Simulation summary

When ThCr2Si2-type SrCo2P2 (I4/mmm) is calculated with PBE, the site magnetic moment (max.) is 0.40 μB, the volume magnetization μ0M is 0.11 T, the modulus of the electron spin polarization P(EF) is 30 % and the ferromagnetic stabilization energy relative to the lowest competing magnetic order is 1 meV per magnetic atom.
We ran r²SCAN on CuMg(CO3)2 (P-1) and found that its site magnetic moment (max.) is 0.71 μB, its volume magnetization μ0M is 0.12 T and its ferromagnetic stabilization energy relative to the lowest competing magnetic order is 0.0 meV per magnetic atom.